HfTaVC2 (R3m, rhombohedral) / PBEsol / density of states within about 0.2 eV of the Fermi level 0.448 states/eV per atom
Ti3AgS6 (P-31c, trigonal), neutral point defect Ag_Ti (site 1 of 2), 40-atom cell, from the pure elements / r2SCAN / formation energy 5.63 eV